DFT results

LaNiCuAl2 (P4/nmm), (100) surface, 10.6 Å film by DFT (r2SCAN) -> average nearest-neighbor distance 2.559 angstrom, distance between the top and bottom atomic planes of the slab 8.781 angstrom, smallest interatomic separation 2.379 angstrom
HgGeSb2(110) surface (I-42d), t_film = 6.7 Å by DFT (r2SCAN) -> average nearest-neighbor distance 2.656 angstrom, distance between the top and bottom atomic planes of the slab 5.300 angstrom, smallest interatomic separation 2.572 angstrom
Rh3Ni4, (001)-oriented film, ~12 Å thick ({100} of the parent cubic lattice), outermost Rh replaced by Ir by DFT-PBEsol -> average nearest-neighbor distance 2.500 angstrom, thickness between the outermost atoms 10.28 angstrom, nearest-neighbour separation between a substitutional atom and the host film 2.520 angstrom
Mn6CN2(11-20) surface (P-31m), t_film = 4.7 Å by DFT-PBEsol -> average nearest-neighbor distance 1.875 angstrom, distance between the top and bottom atomic planes of the slab 3.960 angstrom, smallest interatomic separation 1.835 angstrom
InSn3(11-20) surface (P-6m2), t_film = 4.9 Å by DFT-PBEsol -> average nearest-neighbor distance 3.085 angstrom, distance between the top and bottom atomic planes of the slab 3.145 angstrom, smallest interatomic separation 2.998 angstrom
Cu2CrS4 (I-42m), sheet, 1 layer by r2SCAN+rVV10 -> average nearest-neighbor distance 2.160 angstrom, thickness between the outermost atoms 2.556 angstrom, unit-cell edge length a 5.215 angstrom
Pt4Cu5Ge(001) surface (P-1), t_film = 11.5 Å by DFT (r2SCAN) -> average nearest-neighbor distance 2.478 angstrom, distance between the top and bottom atomic planes of the slab 10.21 angstrom, smallest interatomic separation 2.380 angstrom
Ti3SnC (P4/mbm), (100) surface, 11.8 Å film by DFT (r2SCAN) -> average nearest-neighbor distance 2.216 angstrom, distance between the top and bottom atomic planes of the slab 11.20 angstrom, smallest interatomic separation 1.903 angstrom
Y3Ag8, (001) film, about 11 Å thick ({210} on the underlying cubic axes), with Li for the outermost Ag by DFT-PBEsol -> average nearest-neighbor distance 2.895 angstrom, thickness between the outermost atoms 9.977 angstrom, nearest-neighbour separation between a substitutional atom and the host film 2.919 angstrom
Ni2AgSn, (100) film, about 9 Å thick ({0001} on the underlying hexagonal axes), with Ge for the outermost Sn by DFT-PBEsol -> average nearest-neighbor distance 2.493 angstrom, thickness between the outermost atoms 7.095 angstrom, nearest-neighbour separation between a substitutional atom and the host film 2.380 angstrom
Pd3Ag2Sn(001) surface (P2/m), t_film = 20.8 Å by DFT (r2SCAN) -> average nearest-neighbor distance 2.751 angstrom, distance between the top and bottom atomic planes of the slab 18.83 angstrom, smallest interatomic separation 2.704 angstrom
Sc2Zr3Ni2 (C2/m), (001) surface, 15.0 Å film by DFT (r2SCAN) -> average nearest-neighbor distance 2.576 angstrom, distance between the top and bottom atomic planes of the slab 13.52 angstrom, smallest interatomic separation 2.443 angstrom
Co2Pt, (110)-oriented film, ~7 Å thick ({100} of the parent cubic lattice), outermost Co replaced by Rh by DFT-PBEsol -> average nearest-neighbor distance 2.486 angstrom, thickness between the outermost atoms 5.693 angstrom, nearest-neighbour separation between a substitutional atom and the host film 2.490 angstrom
V6W5Mo(001) surface (Immm), t_film = 19.3 Å by DFT (r2SCAN) -> average nearest-neighbor distance 2.625 angstrom, distance between the top and bottom atomic planes of the slab 17.27 angstrom, smallest interatomic separation 2.570 angstrom
Au4AgSn, (010)-oriented film, thickness: approx. 13 Å, indexing: ordered cell, substitution: Pd for outermost Au by DFT-PBEsol -> average nearest-neighbor distance 2.754 angstrom, thickness between the outermost atoms 11.18 angstrom, nearest-neighbour separation between a substitutional atom and the host film 2.662 angstrom
SmCoGe, (100)-oriented film, roughly 11 Å in thickness, outermost Ge sites occupied by Si by DFT-PBEsol (remark: doubtful) -> average nearest-neighbor distance 2.450 angstrom, thickness between the outermost atoms 9.803 angstrom, nearest-neighbour separation between a substitutional atom and the host film 2.320 angstrom